lanthanum tritelluride in Cmcm was studied in SevenNet-l3i5 (machine-learned potential) (remark: doubtful: it includes the strain energy of another functional's geometry), where its formation energy equals -1.08 eV atom⁻¹.

MoTaN2 in P-3m1 was studied in PBE (remark: doubtful: it includes the strain energy of another functional's geometry), where its formation energy equals -0.66 eV atom⁻¹.

magnesia in P42/mnm was studied in AM05 (remark: doubtful: it includes the strain energy of another functional's geometry), where its formation energy equals -2.56 eV atom⁻¹. Experiment gives MgO (Fm-3m) a formation enthalpy of -601.6 kJ/mol (298 K, microcrystal).

Within PET-MAD-S 1.6 (machine-learned potential), GaInAsSb in Pmm2 is found to have a formation energy of -0.28 eV atom⁻¹.